SiO2 on the polar faces of Al0.25Ga0.75N, N atom (bonded to 1 Al at 1.87 Å and 3 Ga at 1.92 to 1.95 Å; 3.1 Å from the defect's centre; 3.9 Å into the Al0.25Ga0.75N from the interface at the metal face (0001) of Al0.25Ga0.75N) at a Ga dangling bond (backed by three N) with Si in place of the Ga (charge +1; spin moment 1 μB; 0.8 Å into the Al0.25Ga0.75N from the interface at the metal face (0001) of Al0.25Ga0.75N) in a stack by PBEsol ΔSCF on HSE06 geometries (remark: atoms' shifts narrowly missed their lab check; one small model of the interface; the mean of any spin-split line) → N 1s binding energy shift referenced to the average in the interior of defect-free Al0.25Ga0.75N 0.42 eV